DFT results

| compound | space group | case | functional | remark | result |
|---|---|---|---|---|---|
| bare Ru(0001) | - | In atom (in ClIn; bonded to Cl, and to 3 Ru of the surface) of reacted InCl3 (split into ClIn (on Ru) and 2 × Cl (on Ru)), coverage 0.99 per nm² | RPBE ΔSCF on r²SCAN+rVV10 geometries | not checked against measurements; other products may be lower | In 3d5/2 binding energy shift relative to In bonded to 3 Cl in gas-phase InCl3, with the work function of the adsorbate-free surface added -4.24 eV |
| monoclinic HfO2 | P21/c | Al on Hf's site next to N on O's site, charge -1, spin 1/2, on the O site with 3 Hf at a mean 2.08 Å, about C1 symmetry, nucleus: O with 4 Hf at 2.12 to 2.27 Å, 3.03 Å from the atom with the most spin | HSE06 | this charge is never the stable one | p contribution to the site's PAW-sphere spin magnetisation 0.009 electrons |
| beta-gallia | - | Be_Ga-H_i pair, charge +1, at a 4-fold site of Ga, C1 symmetry, local vibrational mode: the 2nd highest of 3, a bend or wag of H across its bond to O | r2SCAN | a nearby empty level may soften the modes too much | vibrational frequency in the harmonic approximation 1008 cm⁻¹; harmonic wavenumber after ¹⁶O → ¹⁸O isotopic substitution of one oxygen atom 0.97 Å from the defect's hydrogen 1006 cm⁻¹ |
| dissociation of adsorbed Mo(PF)F2 into adsorbed Mo(PF)F and F on Mo(110) | - | - | r²SCAN+rVV10//rev-vdW-DF2 | the same calculation in rev-vdW-DF2 missed its lab check | barrier height from the adsorbed reactant to the transition state 0.14 eV |
| Si(100)-(2×1), with one H on each dimer atom | - | surface Si atom (bonded to 3 Si, and to Si of the adsorbate; level with the adsorbate-free surface's top heavy atom) beside the adsorbed product of the step Si-H* + SiH2(NEt2)2 → Si-SiH2(NEt2)* + HNEt2, coverage 0.85 per nm² | r²SCAN ΔSCF on r²SCAN+rVV10 geometries | its lab check passed, but had no case like this; the product may have lower forms | Si 2p3/2 core-electron binding energy (CEBE) from the adsorbate-free substrate's vacuum level on a scale anchored to one measured line 103.75 eV; silicon 2p3/2 core-electron binding energy shift (ΔCEBE) from the same level in the substrate -0.09 eV; Si 2p3/2 core-level shift excluding final-state screening, relative to the same line of the substrate -0.19 eV; final-state relaxation term in BE(Si 2p3/2) − BE(substrate Si 2p3/2) 0.10 eV |
| hydroxylated rutile SnO2(110), with 4.7 terminal OH and 4.7 bridging OH per nm², after adsorbing 1.6 HF per nm² | - | reaction HF(g) → HF(surface, split or whole), 1.29 nm² supercell | HSE06//r²SCAN+rVV10 | not checked against measurements; sensitive to the slab's thickness | average reaction energy from zero to this coverage -0.89 eV; interval-averaged reaction energy (coverage from 0.8/nm² to the current coverage) -0.98 eV |
| cell of 16 MgO formula units in the NaCl structure with 4 Be substituting for Mg | - | one quasi-random cell, (001) film clamped to the lattice of TiN, space group P1, pseudocubic axes a ≤ b | LDA | not checked against measurements | lattice constant a 4.164 Å; cell parameter along the b axis 4.166 Å; lattice constant c 4.109 Å; unit-cell volume per formula unit (V/Z) 17.81 Å³; greatest deviation of any interaxial angle from 90° 1.4 ° |
| SiO2 on Si0.75Ge0.25(001) strained to Si | - | added F atom (bonded to 1 Si at 1.58 Å; 5.8 Å into the amorphous SiO2 from the interface) at an O vacancy with added F (charge 0; spin moment 1 μB; 3.8 Å into the amorphous SiO2 from the interface) in a stack | HSE06 | one small model of the interface; the alloy is an ordered stand-in | ground-state intrinsic atomic orbital charge q_IAO of F -0.54 e |
| single-layer AlS with a GaSe-type structure stacked on polar single-layer α-In2Se3 | - | 2×2 on √3×√3 cells, rotated by 30°, the polar layer strained to fit, the polar layer's dipole away from GaSe-type AlS, which lies on its sixfold side | optB86b-vdW | not checked against measurements | valence band edge of GaSe-type AlS relative to the vacuum below the polar layer -5.217 eV; conduction band offset (GaSe-type AlS's edge minus the polar layer's) 1.319 eV; conduction band edge of GaSe-type AlS relative to the vacuum below the polar layer -3.281 eV |
| bixbyite In2O3 | Ia-3 | Br on O's site, charge +3 | r2SCAN | such values missed their lab check, which had only other elements | In 3d initial-state CLS (binding-energy scale, perfect-crystal reference) of one atom at a distance of 3.6 Å from the defect centre 0.95 eV |
| low-density amorphous InGaZnO4 (5.53 g/cm³) | - | O atom (bonded to 1 In, 2 Ga and 1 Zn at 1.88 to 2.16 Å), pristine, quenched model 3 | HSE06 on r²SCAN geometries | such values missed their lab check; a learned potential made the glass | ¹⁷O quadrupolar coupling constant C_Q 2.38 MHz |
| β-Si3N4(0001) with 6.0 NH2 and 6.0 NH per nm² | - | C atom (in C8H11O2Si; bonded to 2 C and Si) of the adsorbed product of the step N-H* + SiPh(OMe)3 → N-SiPh(OMe)2* + MeOH, coverage 0.67 per nm² | r²SCAN ΔSCF on r²SCAN+rVV10 geometries | its lab check passed, but had no case like this; the product may have lower forms | C 1s core-electron binding energy (CEBE) from the adsorbate-free substrate's vacuum level on a scale anchored to one measured line 288.48 eV |